When a shorted capacitor of wurtzite AlN (0001) between Ni-ended NiSi2(001) electrodes (8 cation planes thick, fluorite-type NiSi2 strained to fit the film, abrupt single-domain model, polarized from bottom to top, with one N vacancy in the outermost layer at the top interface, one per 75 Å², neutral cell, planes counted from the interface that the polarization points away from) is calculated with r²SCAN+rVV10 (remark: not checked against measurements; an electrode reconstructed), the defect-induced band shift relative to the Fermi level in cation plane 1 is -0.06 eV, the defect-induced band shift relative to the Fermi level in cation plane 2 is -0.11 eV, the defect-induced band shift relative to the Fermi level in cation plane 3 is -0.17 eV, the defect-induced band shift relative to the Fermi level in cation plane 4 is -0.23 eV, the defect-induced band shift relative to the Fermi level in cation plane 5 is -0.29 eV and the defect-induced band shift relative to the Fermi level in cation plane 6 is -0.34 eV.